When In on Ga's site next to a vacancy of N in wurtzite GaN [P63mc] (charge +2, spin 1/2, about Cs symmetry, nucleus: Ga with 4 N at 1.92 to 1.95 Å, 3.22 Å from the atom with the most spin) is calculated with DD-PBE0 on HSE06 geometries, the ⁶⁹Ga quadrupole coupling constant is 9.27 MHz and the spin-up minus spin-down electron count in the atom's Voronoi cell is 0.002 electrons.